Computed values

Compound & Space group & Functional & Remark & Formation energy [eV per atom] \\
\hline
tetragonal CaCrMnP₂ & I4̄m2 & GGA-PBEsol & - & -0.8 \\
tetragonal HfNbCN & I4₁md & r2SCAN meta-GGA & - & -1.3 \\
rhombohedral Rb₂CdSnCl₆ & R3̄ & PET-OMAD-S (machine-learned potential) & - & -1.5 \\
rhombohedral ScHfN₂ & R3̄m & RPA@r2SCAN & - & -2.0 \\
CdSc2InN & P4/mmm & MACE-MPA-0 (machine-learned potential) & - & -0.7 \\
tetragonal Li₂Be₂PBi & P4mm & GGA-PBEsol & - & -0.3 \\
tetragonal YRu₂P₂ & I4/mmm & RPA@r2SCAN & - & -1.0 \\
Cs4H4TeSSe2 & Cm & DFT-LDA & doubtful: it includes the strain energy of another functional's geometry & -0.7 \\